Simulation summary

- TaAs (tantalum arsenide) (I4₁md, no. 109): PET-OMAD-S (machine-learned potential) elastic tensor component C44 90.97 GPa, highest Γ-point phonon frequency of the simulation cell 276.8 cm⁻¹, Poisson's ratio (Voigt–Reuss–Hill average) 0.282, polycrystalline longitudinal sound velocity 4.919 km/s, transverse acoustic velocity v_T in polycrystalline form 2.712 km/s, Debye temperature from elastic constants 349.4 K
- ZnCd2S2Se (P1): r²SCAN ΔE_f -0.72 eV per atom